Crystal & System & Functional & Remark & Gain in potential energy (at 5.95 fs) [eV] & Gain in potential energy (at 12.42 fs) [eV] & Gain in potential energy (at 18.31 fs) [eV] & Gain in potential energy (at 25.99 fs) [eV] & Gain in potential energy (at 34.31 fs) [eV] & Gain in potential energy (at 41.67 fs) [eV] \\
\hline
hydroxylated monoclinic HfO2(001), with 7.6 bridging OH per nm², then modified (added HF: 0.9 per nm²) & recoil ejection of F from the surface, individual trajectory of fluorine recoiling perpendicularly outward from 0.08 Å below the slab's highest atom, initial kinetic energy 8.409 eV, 1 F–Hf bond to the surface, 0 K, 1.06 nm² cell & r2SCAN molecular dynamics & the fragment may still share charge with the slab where its flight was stopped & 0.99 & 2.25 & 3.05 & 3.78 & 4.37 & 4.77 \\